Simulation summary

When the gas-phase reaction Al(iPr-amd)(CH3)2 → Al(CH3CH(CH3)NC(CH3)NCHCH3)(CH3)2 + CH3 (iPr-amd: N,N'-diisopropylacetamidinate) is calculated with a collision-limit estimate on ωB97M-V//PBE0-D3(BJ) with Lindemann falloff (remark: not checked against measurements), the decadic logarithm of the maximum rate coefficient in s⁻¹ at 300 °C in 100 Pa of N2 is -9.9.

When Pt replacing Ga (Pt_Ga) in zinc-blende gallium arsenide is calculated with HSE06, the maximum stable charge state is 1 e.

We ran r2SCAN+rVV10 on isolated Li atom on a suspended pristine GaS monolayer (transition-state structure for through-plane migration across the sheet) and found that its deformation energy, E_def, of the 2D sheet is 1.87 eV.

When gaseous TiCl2Br2 (name: dibromodichlorotitanium) is calculated with ωB97X-D3(BJ), the r(Ti-Cl) (center to ligand) is 2.154 Å, the r(Ti-Br) (center to ligand) is 2.300 Å, the ∠Br–Ti–Br is 109 degrees, the smallest Br–Ti–Cl bond angle is 109 degrees, the largest bromine–titanium–chlorine bond angle is 110 degrees and the ∠Cl–Ti–Cl is 110 degrees.